Task: estimate the hybrid DFT (HSE06) result for AlGa2P2Sb (Cm).
Answer: E_form -0.4 eV/atom